trigonal PbCoPuO6 (P-31c, No. 163) was studied in r2SCAN+U shifted to the HSE06 gap, where its refractive index at 589 nm (across c) equals 2.90 and its refractive index at 589 nm (along c) equals 2.80.

rhombohedral Li8PoO6 (R-3, No. 148) was studied in r2SCAN shifted to the HSE06 gap, where its refractive index at 589 nm (across c) equals 1.98 and its refractive index at 589 nm (along c) equals 2.02.